First-principles data

| formula | space group | system | theory | remark | result |
|---|---|---|---|---|---|
| Sn3GeO5 | P21 | - | r2SCANh | - | volume per atom 16.4 Å³ per atom |
| Sc3MoO6 | R-3 | (0001) facet | DFT (r2SCAN) | may be polar | γ_surf 1.57 J/m2 |
| TaPd12In3 | Cmmm | (100) facet | DFT (r2SCAN) | - | γ_surf 1.55 J/m2 |
| IrSbS | Pca21 | - | hybrid DFT (HSE06) | - | calculated smallest valence-to-conduction band separation at the same k-point 2.31 eV |
| Fe8Ga | R-3 | (10-11) surface | DFT (r2SCAN) | on (10−11), next to Fe | dissociation barrier of adsorbed H2 (r2SCAN) 0.10 eV; r2SCAN saddle-point energy for H2 dissociation -0.16 eV |
| Fe3Co | P4/mmm | titanium dissolved at low concentration | DFT (r2SCAN) | - | ΔH_sol(Ti) -0.34 eV; enthalpy of solution of Ti at saturation 0.27 eV; relaxation volume of the Ti solute 3.3 Å³ |
| Nd2Ti2O5Se2 | I4/mmm | - | r2SCAN+rVV10 | 4f moments left out | magnetic moment per atom 0.00 μB/atom |
| PrIr3B2 | P6/mmm | - | DFT-PBEsol | 4f levels left out | calculated bandgap 0.00 eV |
| Mg2MnWO6 | R3 | (11-20) facet | HSE06, as a correction to r2SCAN+U+rVV10 | a learned potential puts a cut that couldn't be used 0.56 J/m² lower | HSE06 ionization potential 6.84 eV; HSE06 electron affinity of the most stable surface 3.66 eV |
| TiSe3 | P21/m | - | r2SCAN+rVV10 | - | density 5.44 g/cm³; energy relative to the most stable decomposition products 11 meV/atom; cohesion energy 4.22 eV per atom |
| Zr2CuGe4 | Cmcm | (111) facet | DFT (r2SCAN) | - | γ_surf 1.54 J/m2 |
| Ba3Sc2O6 | I4/mmm | (001) surface | band alignment in G0W0 (on r2SCAN's bands) | - | E_v(CdTe) − E_v (G0W0, lowest-energy facet) -1.11 eV; limiting band-offset barrier for carriers from CdTe (G₀W₀) -1.11 eV; ΔE_c relative to CdTe (G0W0, most stable surface) 3.12 eV |
| Tl2SrTe2 | R-3m | - | hybrid DFT (HSE06) | - | calculated bandgap 1.48 eV |
| KCuO2 | Cmcm | - | DD-r2SCANH with spin-orbit coupling | - | calculated bandgap 4.27 eV |
| YAl2N3 | Cmc21 | carriers: electrons, level: amset, length: 16, thickness: 5, oxide: 1, gates: 2, supply: 0.7, off: -8 | DFT (r2SCAN) | - | inverse subthreshold slope of the n-channel FET 73 mV per decade; NMOS DIBL 74 mV/V; electron mobility along the channel 112 cm²/Vs; electron–polar-phonon scattering rate in the channel 28.2 per ps |
| Pt2AuIn4 | R-3m | - | DFT (r2SCAN) | - | magnetic moment per atom 0.00 μB/atom |